Simulation summary

C14H12BrN5O2 in P-1; r2SCAN+rVV10; energy above hull 229 meV/atom; cohesive energy 5.06 eV/atom; density 1.75 g/cm³
HfTi2Te4 in C2/m; r2SCAN+rVV10; sizes of spin moments (with spin-orbit coupling, Ti) 0.80 μB; net spin moment (with spin-orbit coupling) 1.74 μB per formula unit
Zr3Ti3SiAs2 in P-62m; r²SCAN; absorption of a small sphere in water (400 to 700 nm) 18 μm²/μm³; absorption of a small sphere in water (700 to 1350 nm) 3.1 μm²/μm³
Ba2IrGaN in P4/mmm; r2SCAN+rVV10; mean Bader charge (Ba) 1.20 e; mean Bader charge (Ir) -0.27 e; mean Bader charge (Ga) -0.88 e; mean Bader charge (N) -1.26 e
GaPSe4 in C2221; r²SCAN; r2SCAN gap without the coupling 1.35 eV
NaBa2AgO4 in P4/mmm; r2SCAN + SOC; valence spin splitting 0.00 meV; valence spin splitting coefficient α 0.00 eV Å; conduction spin splitting 0.00 meV; conduction spin splitting coefficient α 0.00 eV Å
Rb4CuSi2O7 in P-1; r2SCAN+U; nearest neighbours (Si–O) 1.60 Å; nearest neighbours (Cu–O) 1.96 Å; nearest neighbours (Rb–O) 2.79 Å
SrMnF4 in I4/mcm; r2SCAN+U; net magnetic moment 0.00 μB/atom
DyAuAl in Pnma; r²SCAN; elastic constant (C44) 72.4 GPa; elastic constant (C55) 41.2 GPa; elastic constant (C66) 46.4 GPa
Ag3ZrF7 in Cm; r2SCAN shifted to the HSE06 gap; refractive index at long wavelengths 1.69; electronic permittivity 2.84; refractive index at 589 nm 1.71; birefringence at long wavelengths 0.051; birefringence at 589 nm 0.061; Abbe number 34
Rh5AgIn4 in P4/mmm; r²SCAN; resistivity times mean free path along worst axis 26.7 ×10⁻¹⁶ Ω m²
Na2Si3O7 in P21/c; r²SCAN; electrons per atom (filled shells, Si 3p) 0.9; band centre from the valence band top (filled shells, Si 3p) -4.81 eV; electrons per atom (filled shells, O 2p) 5.2; band centre from the valence band top (filled shells, O 2p) -2.84 eV
Li3Pb2NpS6 in C2/m; r²SCAN; electron density of states mass 14 m_e; effective density of conduction states at 300 K 1.3e+21 per cm³; distance to the next conduction band of its spin 0.00 eV; hole mass 1.6 m_e; hole density of states mass 1.7 m_e; effective density of valence states at 300 K 5.6e+19 per cm³
La2RuRh3As4 in P-4m2; r²SCAN; absorption of a small sphere in water (400 to 700 nm) 16 μm²/μm³; absorption of a small sphere in water (700 to 1350 nm) 6.4 μm²/μm³
YRu4Sn6 in I-42m; r²SCAN; interband ε2 (3 eV) 18; interband ε2 (5 eV) 12
NaCu4(AsO4)3 in C2/c; r2SCAN shifted to the HSE06 gap; onset of direct absorption at 1 per μm 3.93 eV; theoretical onset above band gap 0.08 eV; onset of direct absorption at 10 per μm 4.21 eV; direct absorption at 589 nm 0.00 per μm; efficiency of an ideal solar cell 0.5 μm thick by direct absorption 0.1 %
LiBaEuO3 in Cmcm; HSE06; theoretical least direct gap 3.60 eV
Cs2BrF in P4/nmm; r2SCAN+rVV10; electrons per atom (filled shells, Cs 5p) 5.9; band centre from the valence band top (filled shells, Cs 5p) -6.03 eV; electrons per atom (filled shells, Br 4p) 5.8; band centre from the valence band top (filled shells, Br 4p) -0.16 eV; electrons per atom (filled shells, F 2p) 5.9; band centre from the valence band top (filled shells, F 2p) -0.93 eV
La2Rh3AgAs4 in P-4m2; r²SCAN (remark: metallic, and in good metals electrons carry most of the heat); bulk over shear modulus 2.74; longitudinal sound speed 4.68 km/s; transverse sound speed 2.32 km/s; mean sound speed 2.60 km/s; Debye temperature 289 K; minimum lattice thermal conductivity 0.72 W/(m K)
BaSr5Zn4 in P4/mmm; r²SCAN; nearest neighbours (Sr–Zn) 3.34 Å; nearest neighbours (Ba–Ba) 3.94 Å
InZrTe2 in P-3m1; r2SCAN+rVV10; states at the Fermi level 0.40 per eV per atom
Ni3Sn-type La3Al in P63/mmc; r²SCAN; interband ε2 (3 eV) 13; interband ε2 (5 eV) 6.0
Y3Rh4In in P4/mmm; r²SCAN; reflectance (450 nm) 37 %; reflectance (550 nm) 46 %; reflectance (633 nm) 53 %; reflectance (650 nm) 53 %
Rb3InPu3S8 in R-3m; r2SCAN+rVV10; net magnetic moment 0.93 μB/atom
Cs2CuBr5 in I4mm; HSE06; theoretical band gap 0.91 eV
SrGaH4I in C2/m; HSE06; theoretical band gap 4.61 eV
Ni3S2 in Cmcm; r²SCAN; resistivity times mean free path along worst axis 31.6 ×10⁻¹⁶ Ω m²
Sc4NiRu2 in R-3m; r²SCAN; field gradient Vzz (Ni) 0.20 ×10²¹ V/m²; field gradient's asymmetry (Ni) 0.00; quadrupole coupling size (Ni) 0.786 MHz; highest NQR line (Ni) 0.393 MHz; field gradient Vzz (Ru) -0.66 ×10²¹ V/m²; field gradient's asymmetry (Ru) 0.00
hexagonal Gd2O2S in P-3m1; r²SCAN; hole mass (in the ab plane) 0.92 m_e; hole mass (along c) 4.9 m_e
ZrPdP in P-62m; r²SCAN; states at the Fermi level per eV per atom of its element (Zr 4d) 1.41; states at the Fermi level per eV per atom of its element (Pd 4d) 0.27; states at the Fermi level per eV per atom of its element (P 3p) 0.092
YFeSb2 in P4/nmm; r²SCAN; interband ε2 (0.5 eV) 34; interband ε2 (0.75 eV) 29; interband ε2 (1 eV) 22; interband ε2 (1.25 eV) 20; interband ε2 (1.5 eV) 17; interband ε2 (2 eV) 14
Bi3Mn4O12(NO3) in P312; HSE06; theoretical band gap 2.37 eV